{"compound": "monoclinic caesium carbonate", "space_group": "P21/c", "method": "r2SCAN meta-GGA", "gap slope with pressure [meV/GPa]": 211, "calculated gap slope with log volume [eV]": -4.45, "calculated least direct gap slope with log volume [eV]": -4.80, "hydrostatic bulk modulus [GPa]": 21.1}
{"compound": "monoclinic Nb2MnS6", "space_group": "C2/m", "method": "r2SCAN+rVV10", "electron effective mass [m_e]": 0.25}